bare β-Si3N4 (0001) surface, surface Si atom (bonded to 3 N, and to C of the adsorbate; 0.3 Å below the adsorbate-free surface's top heavy atom) beside reacted Pt(MeCp)Me3 (split into C9H15Pt (on N and Si) and H (on N)), adsorbed at an areal density of 0.67/nm² by HSE06 ΔSCF on r²SCAN+rVV10 geometries (remark: its lab check passed, but had no case like this; the surface is metastable, as it has a lower form; other products may be lower) -> Si 2p3/2 core-level binding energy (CLBE, from the surface's pre-adsorption vacuum level, aligned to one measured peak) 106.39 eV, Si 2p3/2 relative binding energy (substrate line set to zero) -0.42 eV
bare Si0.5Ge0.5(100) in the p(2×2) buckled-dimer reconstruction, surface Si atom (bonded to 3 Ge, and to C of the adsorbate; 0.4 Å below the adsorbate-free surface's top heavy atom) beside reacted GaMe3 (split into C2H6Ga (on Ge) and CH3 (on Si)), adsorbed at an areal density of 0.82/nm² by HSE06 ΔSCF on r²SCAN+rVV10 geometries (remark: its lab check passed, but had no case like this; one random arrangement of the alloy; other products may be lower) -> Si 2p3/2 core-level binding energy (CLBE, from the surface's pre-adsorption vacuum level, aligned to one measured peak) 104.33 eV, Si 2p3/2 relative binding energy (substrate line set to zero) 0.11 eV
bare Si(111), with adatoms and rest atoms (2×2), Si atom (bonded to 3 C and N) of intact adsorbed SiMe3(NMe2), coverage 0.65 per nm² by HSE06 ΔSCF on r²SCAN+rVV10 geometries (remark: its lab check passed, but had no case like this; the real surface's full reconstruction is left out) -> Si 2p3/2 core-level binding energy (CLBE, from the surface's pre-adsorption vacuum level, aligned to one measured peak) 106.85 eV, Si 2p3/2 relative binding energy (substrate line set to zero) 2.74 eV